First-principles data

1. AgC$_{6}$ (space group P6/mmm, no. 191): DFT-PBEsol mean atomic volume 13 A^3/atom
2. SrAl2ZrO6 (space group P4/mmm): DFT-PBEsol CBM effective mass 0.60 m0